compound  space group  system  measured  functional  result
HfPdSi  Pnma  (001) surface, 15.0 Å film  -  DFT-PBEsol  mean nearest-neighbour distance 2.546 angstrom; film thickness measured between the outermost atomic centers 13.62 angstrom; minimum nearest-neighbour distance 2.437 angstrom
Sn2Ge4Se3Te3  Cm  (010) surface, 6.3 Å film  -  DFT-PBE  theoretical direct gap Eg,dir 0.785 eV
rock-salt AgCl  Fm-3m  -  a = 5.55 Å (298 K), density 5.56 g/cm³ (face centered cubic)  DFT-PBE  a-axis lattice constant 5.611 angstrom; ρ 5.390 g/cm^3; mean nearest-neighbour distance 2.805 angstrom; minimum nearest-neighbour distance 2.805 angstrom
intermetallic Mo4Re  C2/m  -  -  MACE-MPA-0 (machine-learned potential)  average volume per atom 16 A^3/atom